amorphous InGaZnO4 of low density (5.53 g/cm³), O atom (bonded to 2 In, 1 Ga and 1 Zn; 2.73 Å from the defect) at interstitial H (charge +1; as a hydroxyl; nearest metals Zn at 2.4 Å, Zn at 2.4 Å, Zn at 2.4 Å, Ga at 2.4 Å and In at 2.7 Å)
functional: LAK on r2SCAN geometries
remark: such values missed their lab check; a learned potential made the glass
¹⁷O quadrupole coupling constant (C_Q): 2.44 MHz

bare Ru(0001) slab, reaction Ru(chd)(CO)3 → Ru(chd)(CO)2* + CO* (Ru(chd)(CO)3 = tricarbonyl(1,3-cyclohexadiene)ruthenium) at a full inhibitor layer of butanal (bound by butanal → C4H7O* + ½ H2; 3.8 per nm²), surface cell area 1.57 nm², p = 10 Pa
functional: transition-state theory on rev-vdW-DF2//r2SCAN+rVV10
remark: not checked against measurements; an unconfirmed saddle; with estimated vibrations
Arrhenius activation energy of the surface reaction starting from the adsorbed state at 250 °C: 1.23 eV
log10(k/s⁻¹) from the adsorbed state at 250 °C: -1.7
log10 of the reactive sticking coefficient at 250 °C: -14.8

TiCl4 adsorbed on bare monoclinic ZrO2(-111), coverage 0.75 per nm², intact
functional: RPA+rSE@PBEsol//r2SCAN+rVV10
remark: not checked against measurements
Ead (negative values indicate attraction to the surface): -3.03 eV

reaction Mo(CH2CHCH2)Cp(CO)* → MoCp(CO)* + CH2CHCH2* on Mo(111)
functional: rev-vdW-DF2
remark: this method puts whole depositions too far uphill
reaction energy E_rxn, non-interacting separate adsorbates: -0.19 eV

bare Cu2O(111), ordered monolayer of the sulfonic acid C4H10O3S (R-SO3H → RSO3* + H*, R = butyl, H* on a surface anion)
functional: optB88-vdW on rev-vdW-DF2 geometries
remark: not checked against measurements; a non-stoichiometric surface may be more stable; a small difference, which magnifies errors; at one density or more, not every molecule is bonded to the surface; at one density or more, protons moved, so the layer isn't quite the equation's product; at one density or more, includes a rearrangement of the surface
incremental reaction energy per added molecule (3.23 → 4.84 nm⁻², negative if exothermic): -1.1 eV

bond-breaking step CH3OH* → CH2OH* + H* on chlorine-precovered rhodium (111), 6.0 Cl nm⁻², 1.01 nm² of surface per periodic cell
functional: rev-vdW-DF2
TS C···H distance (bond cleavage): 1.53 Å
imaginary frequency of the transition state (magnitude, rigid slab): 900 cm⁻¹
Q_ads^TS (Bader, net): 0.08 e
zero-point energy contribution to the forward activation barrier: -0.18 eV

the reaction HBr* + O* → OH* + Br* on Si-terminated Mo5Si3(110)
functional: rev-vdW-DF2
TS Br···H distance (bond cleavage): 1.61 Å
length of the forming H-O bond in the transition state: 1.34 Å
imaginary frequency of the transition state (magnitude, rigid slab): 344 cm⁻¹
Q_ads^TS (Bader, net): -1.36 e
zero-point energy contribution to the forward activation barrier: 0.00 eV

reaction Ru(C6H6)(chd)* → Ru(cyclo[CCHCHCHCHCH])(chd)* + H* on Al-terminated RuAl(100), chd: 1,3-cyclohexadiene
functional: RPBE//rev-vdW-DF2
remark: this method puts whole depositions too far uphill
reaction energy E_rxn, non-interacting separate adsorbates: -1.28 eV

diamond cubic Si (space group Fd-3m), Pt on Si's site next to interstitial O, charge -1, spin 1/2, about Cs symmetry, nucleus: Si with 4 Si at 2.35 to 2.37 Å, 3.81 Å from the atom with the most spin, mean of 2 alike
functional: DD-PBE0 on HSE06 geometries
remark: sensitive to the k-mesh; rough, as it's sensitive to the k-mesh; the isotropic part lacks core polarization
isotropic ²⁹Si hyperfine parameter A_iso: -29.8 MHz
b(²⁹Si) (A∥ = a + 2b): -3.24 MHz

amorphous Ta2O5 with 4.7 OH per nm², reaction O-H* + HfCp(OMe)3 → O-Hf(C5H5)(OMe)2* + MeOH (HfCp(OMe)3 = (cyclopentadienyl)trimethoxohafnium), 1.27 nm² cell
functional: optB88-vdW//r2SCAN+rVV10
remark: not checked against measurements; one patch of a glass that a learned potential made; the slab has a lower form
ΔEr for forming the adsorbed products from the non-interacting reactants: -2.12 eV
reaction energy from the separated reactants to the separated products: -1.04 eV
reaction energy for desorption of the gaseous product: 1.07 eV

gas-phase dissociative ionization e⁻ + Mo(MeCp)(CO)2 → Mo(CO)2⁺ + MeCp + 2 e⁻
functional: ωB97M-V//ωB97X-D3(BJ)
remark: not checked against measurements
thermochemical threshold Eth(0 K): 11.07 eV

clean Cu(111) vs. SiOCH modelled as methylated a-SiO2 with 2.8 Si-CH3/nm² and 1.4 OH/nm², initial uptake of RuO4 after the inhibitor (dimethylamino)dimethyl(octyl)silane (100 Pa; a full layer wherever it stays), p_precursor = 10 Pa
functional: transition-state theory on optB88-vdW//r2SCAN+rVV10 (no better than guessing on published processes)
remark: r2SCAN+rVV10 missed its lab check on sticking probabilities; first steps on ideal surfaces, not a film's selectivity; one patch of a glass that a learned potential made; the limits are for a further step that takes 1 s or no time; the slab may have a lower form; this approach missed its lab check on selectivity; uptake on Cu(111) may be too high; uptake on SiOCH may be too low
lower bound on the orders of magnitude by which uptake is faster on Cu(111) than on SiOCH at 250 °C: 7.4
lower bound on the orders of magnitude by which uptake is faster on Cu(111) than on SiOCH at 350 °C: 6.7
orders of magnitude by which uptake on Cu(111) is faster than on SiOCH at 250 °C, upper limit: 10.4
orders of magnitude by which uptake on Cu(111) is faster than on SiOCH at 350 °C, upper limit: 11.4